DFT results

vacuum-separated HfO₂ (001) slab containing 6 cation planes and constructed from the non-centrosymmetric orthorhombic structure (space group Pca2_1), polar c axis, 2 HF adsorbed on each surface per 26 Å² cell, surfaces labeled by the as-cut polarization by r2SCAN+rVV10 (remark: not checked against measurements; the film left that phase as it relaxed, and what it became depends on the search) → mean cation Bader charge in cation layer 1 (counted from the polarization's positive face) 2.71 e, mean cation Bader charge in cation layer 2 (counted from the polarization's positive face) 2.65 e, mean cation Bader charge in cation layer 3 (counted from the polarization's positive face) 2.65 e, mean cation Bader charge in cation layer 4 (counted from the polarization's positive face) 2.65 e, mean cation Bader charge in cation layer 5 (counted from the polarization's positive face) 2.65 e, mean cation Bader charge in cation layer 6 (counted from the polarization's positive face) 2.71 e
t-ZrO₂ (001) slab in vacuum (P42/nmc, 6 cation layers), indexed with a = 3.6 Å, b = 3.6 Å, c = 5.2 Å, (2×1) surface cell, unpassivated by r2SCAN+rVV10 (remark: not checked against measurements) → mean cation Bader charge in cation layer 1 (counted from the surface, mean of both faces) 2.60 e, mean cation Bader charge in cation layer 2 (counted from the surface, mean of both faces) 2.67 e, mean cation Bader charge in cation layer 3 (counted from the surface, mean of both faces) 2.68 e
vacuum-separated Hf₀.₅Zr₀.₅O₂ (111) slab containing 5 cation planes and constructed from the non-centrosymmetric orthorhombic structure (space group Pca2_1), polar c axis, alternating Hf/Zr planes, 2 × (F⁻ added to the positive face, O → F on the negative face) per 45 Å² surface cell by r2SCAN+rVV10 (remark: not checked against measurements; it may have no barrier to the lower form; only metastable) → mean cation Bader charge in cation layer 1 (counted from the polarization's positive face) 2.66 e, mean cation Bader charge in cation layer 2 (counted from the polarization's positive face) 2.67 e, mean cation Bader charge in cation layer 3 (counted from the polarization's positive face) 2.67 e, mean cation Bader charge in cation layer 4 (counted from the polarization's positive face) 2.67 e, mean cation Bader charge in cation layer 5 (counted from the polarization's positive face) 2.65 e